First-principles data

With r2SCAN, we obtain for Cu3AgZn2Si2Te8 in C2 a unit-cell edge length a of 8.517 angstrom, a cell length b of 12.06 angstrom, a lattice parameter c of 8.530 angstrom, a density ρ of 5.707 g cm⁻³, an average distance from each atom to its closest neighbor of 2.577 angstrom and a lattice parameter β (conventional cell) of 90.02 °. Calculations on KBaTeF in P4/nmm with RS-DDH yield a calculated smallest direct gap of 3.538 eV.